Calculated properties

Q: What does r²SCAN+rVV10 give for one Ne atom in non-crystalline Zr₂Al₂O₇ (site of lowest insertion energy in one supercell, nearest atom of the unperturbed glass 2.55 Å from its center, tightest contact Ne–O 2.59 Å, thermal motion neglected) (remark: a learned potential made the glass)?
A: The maximum guest harmonic frequency in the frozen-host approximation is 200 cm⁻¹, the harmonic vibrational frequency of the guest's 2nd highest mode with the glass atoms frozen is 170 cm⁻¹ and the 3rd highest guest harmonic frequency in the frozen-host approximation is 140 cm⁻¹.